At the DFT-r2SCAN level, FePt2Cu [R-3m] shows a plasma frequency of 6.88 eV, a rms Fermi velocity of 6.66 ×10⁵ m/s, a resistivity times mean free path of 7.66 ×10⁻¹⁶ Ω m², a lowest plasma frequency of 5.08 eV, a highest plasma frequency of 7.63 eV and a resistivity times mean free path along best axis of 6.24 ×10⁻¹⁶ Ω m². According to DFT-r2SCAN, MgAg8Sn2 [Immm] has a plasma frequency of 6.35 eV, a rms Fermi velocity of 10.1 ×10⁵ m/s, a resistivity times mean free path of 12.8 ×10⁻¹⁶ Ω m², a lowest plasma frequency of 5.88 eV, a highest plasma frequency of 6.70 eV and a resistivity times mean free path along best axis of 11.9 ×10⁻¹⁶ Ω m². According to DFT-r2SCAN, TaPd4Zn5 [P4/mmm] has a plasma frequency of 5.17 eV, a rms Fermi velocity of 7.00 ×10⁵ m/s, a resistivity times mean free path of 13.6 ×10⁻¹⁶ Ω m², a lowest plasma frequency of 5.01 eV, a highest plasma frequency of 5.47 eV and a resistivity times mean free path along best axis of 12.4 ×10⁻¹⁶ Ω m². According to DFT-r2SCAN, Ca5Mg4In [P4/mmm] has a plasma frequency of 4.92 eV, a rms Fermi velocity of 6.37 ×10⁵ m/s, a resistivity times mean free path of 13.9 ×10⁻¹⁶ Ω m², a lowest plasma frequency of 4.69 eV, a highest plasma frequency of 5.03 eV and a resistivity times mean free path along best axis of 13.3 ×10⁻¹⁶ Ω m². At the DFT-r2SCAN level, Sc3MgZn8 [P3m1] shows a plasma frequency of 3.02 eV, a rms Fermi velocity of 3.37 ×10⁵ m/s, a resistivity times mean free path of 19.8 ×10⁻¹⁶ Ω m², a lowest plasma frequency of 2.43 eV, a highest plasma frequency of 3.28 eV and a resistivity times mean free path along best axis of 17.3 ×10⁻¹⁶ Ω m². At the DFT-r2SCAN level, YRhZnGe2 [I-4m2] shows a plasma frequency of 3.84 eV, a rms Fermi velocity of 5.57 ×10⁵ m/s, a resistivity times mean free path of 19.2 ×10⁻¹⁶ Ω m², a lowest plasma frequency of 3.70 eV, a highest plasma frequency of 4.11 eV and a resistivity times mean free path along best axis of 16.2 ×10⁻¹⁶ Ω m². At the DFT-r2SCAN level, NiPt [Pmc21] shows a plasma frequency of 4.27 eV, a rms Fermi velocity of 3.01 ×10⁵ m/s, a resistivity times mean free path of 10.5 ×10⁻¹⁶ Ω m², a lowest plasma frequency of 3.98 eV, a highest plasma frequency of 4.70 eV and a resistivity times mean free path along best axis of 8.91 ×10⁻¹⁶ Ω m². According to DFT-r2SCAN, HfZrSb [I4/mmm] has a plasma frequency of 3.93 eV, a rms Fermi velocity of 4.84 ×10⁵ m/s, a resistivity times mean free path of 16.1 ×10⁻¹⁶ Ω m², a lowest plasma frequency of 2.96 eV, a highest plasma frequency of 4.34 eV and a resistivity times mean free path along best axis of 13.6 ×10⁻¹⁶ Ω m².